DFT results

1. BiAgLi2 (space group F-43m), +1.5% uniaxial strain along [001]: PBEsol calculated band gap 0.00 eV
2. ZrHf3N4 (space group Cmmm), +1% biaxial strain in the (001) plane: PBE volume 11.9 Å³/atom
3. K3NbO8 (space group I-42m): revTPSS energy of formation -1.36 eV/atom
4. Ta4VC5 (space group C2/m): r2SCAN shortest distance from V to its first shell of neighbours 2.188 Å, longest distance from V to its first shell of neighbours 2.199 Å